RuGaF6 (#148) | SevenNet-l3i5 (machine-learned potential) | lowest optical phonon at the zone centre (negative if imaginary): 134.1 cm⁻¹